Simulation summary

We ran HSE06 on ZnMgSrSb2O8 (P3, No. 143) (remark: doubtful: the cell and its end members may not have kept one structure) and found that its E_mix (ref. SrMg2Sb2O8 and SrZn2Sb2O8, both P-3) is 0.017 meV atom⁻¹.